Computed values

In on As's site near the interface of HfO2 on In-terminated InAs(001), 1.1 Å into the InAs from interface 2, the lower cation-terminated (001) face of InAs against HfO2, at a site bonded to 4 In / HSE06 (remark: one site in one model; one charge is only metastable; includes a wider rearrangement of the stack; not converged with the cell's size; its depth differs with its charge; this method missed its lab check; includes rebonding) / vertical charge transition level above the InAs VBM (charge +1 → +2) -0.21 eV / Franck-Condon shift in the final state of the +1 → +2 charge transition 0.76 eV / mass-weighted atomic displacement on charge capture or emission, ΔQ (+2/+1) 48.3 amu^½ Å